Calculated properties

Compound  Space group  Case  Theory  Remark  Theoretical lowest direct band-gap energy E$_{dir}$ [eV]  experimental value
ordered AlSe$_{0.5}$S$_{0.5}$  -  2D form, keeping the Ga$_{2}$SeS lattice  DFT-r2SCAN  -  3.009  -
GeSc$_{2}$Se$_{2}$Te$_{2}$  Imm2  -  DFT-r2SCAN  -  0.817  -
Li$_{2}$CdSiSe$_{4}$  I$\bar{4}$  -  PBE+D4  -  2.448  -
In$_{4}$Ga$_{4}$P$_{5}$As$_{3}$  Cm  +0.8% strain applied along the [010] axis  PBE+D3  -  0.268  -
TiO2  P3221  -  PBE0  -  5.901  TiO2 (anatase, I41/amd): smallest direct gap 3.5 eV
TiPtS$_{4}$  P2/m  -  GLLB-SC  -  0.808  -
TiWO$_{5}$  I4mm  -  rVV10  -  0.762  -
K5NaSe3  P-62m  at 3 GPa  GLLB-SC  -  3.897  -
Pb2ZrTiO6  Amm2  -  DFT-PBEsol  -  2.206  -
ordered Mg$_{0.625}$Cd$_{0.375}$S  P222  -  DFT-PBE  -  2.431  -
ZrSi$_{5}$N$_{8}$  I$\bar{4}$  -  vdW-DF-cx  -  3.325  -
ordered W$_{0.75}$Mo$_{0.25}$Se$_{2}$  Imm2  +1.6% biaxial strain in (010), no Poisson relaxation  DFT-PBE  -  1.271  -
ZnTe  -  +1% biaxial strain in (001), no Poisson relaxation  HSE06@PBE  -  1.769  unstrained ZnTe (zinc blende, F-43m): band gap 2.25 eV
MgTiO$_{3}$  C2/m  ε$_{biax}$ = +1.5% in the (001) plane  DFT-PBE  -  2.913  unstrained MgTiO3 (R-3): band gap 3.7 eV (298 K)
ordered CdS$_{0.5}$Se$_{0.5}$  -  2D form  DFT-HSE06  -  2.719  -
Sn2Ge3Se4Te  I4mm  -  DFT (LDA)  doubtful: the gap is so narrow that the bands may be crossed or inverted  0.155  -
LiBiS2  Amm2  -  DFT-PBEsol  -  1.451  -
LiInO$_{2}$  I4$_{1}$/amd  ε$_{biax}$ = -1.2% in the (001) plane  GLLB-SC  -  4.190  -
CsLuS$_{2}$  P6$_{3}$/mmc  -  DFT-HSE06  -  3.884  -
ordered Hf$_{0.5}$Ti$_{0.5}$O$_{2}$  Pc  ε$_{biax}$ = +1% in the (001) plane  GW (G0W0@PBEsol)  -  4.710  -
TiSi$_{4}$C$_{5}$  R3m  +2% biaxial strain in (0001), no Poisson relaxation  mBJ  -  1.878  -
cubic BaTiO3  Pm-3m  +2% uniaxial strain along [001]  GW (G0W0@PBE)  -  3.127  unstrained BaTiO3 (Pm-3m): band gap 3.41 eV (thermal gap from high-temperature equilibrium conductivity (above 600 C), conductivity minimum vs PO2)
ZrSSe  -  sheet  DFT-HSE06  -  2.045  -
ordered Hf$_{0.5}$Zr$_{0.5}$Se$_{2}$  -  2D form  DFT-r2SCAN  -  0.729  -
NaCl-type BaTe  -  +3.6% strain applied along the [001] axis  rSCAN  -  2.186  -
SnC  P6$_{3}$mc  -  GW (G0W0@PBEsol)  -  1.379  -
wurtzite ZnSe  P63mc  -0.5% uniaxial strain along [0001]  DFT-PBE  -  1.238  unstrained ZnSe (wurtzite, P63mc): band gap 2.8 eV
CdZnTe2  P63mc  -  HSE06@PBE  -  1.380  -
HfSnO4  Cmmm  -  GW (G0W0@PBEsol)  -  3.977  -
TaNbO5  P21/m  +1.2% uniaxial strain along [010]  DFT-PBE  -  2.096  -
AlBNSb  P$\bar{6}$m2  -  r2SCAN+rVV10  doubtful: the gap is so narrow that the bands may be crossed or inverted  0.125  -
Sn$_{2}$ZrTiO$_{6}$  Amm2  -  DFT-HSE06  -  3.173  -